Computed values

Calculations on Gd3WO6(BO3) (P6_3) with HSE06 yield a theoretical smallest direct gap of 4.90 eV and a theoretical SOC-corrected band gap of 4.78 eV.
Calculations on Nb2RhGa3 (P6_3/mmc) with r²SCAN yield an average volume per atom of 15 Å3/atom.